compound  symmetry  system  theory  result
ZnAl₂O₄ spinel  -  -2.4% uniaxial strain along [001], other dimensions held  PBE  average nearest-neighbor distance 1.913 Å; shortest Zn–X distance (X in the first shell) 1.956 Å; maximum first-shell Zn–neighbour separation r_max 1.956 Å
trigonal Te  P3₁21, No. 152  +2% uniaxial strain along [11-20], other dimensions held  LDA  strain energy E_s 1.622 meV atom⁻¹; applied uniaxial stress (σ > 0 for tension) 1.107 GPa